DFT results

We ran HSE06 on r2SCAN geometries on a Zn atom (bonded to 4 O at 1.85 to 2.09 Å) in a-InGaZnO₄ (cooling rate 3 K/ps) (defect-free, quenched sample 5) (remark: such values missed their lab check; a learned potential made the glass) and found that its quadrupole coupling C_Q of ⁶⁷Zn is 26.8 MHz.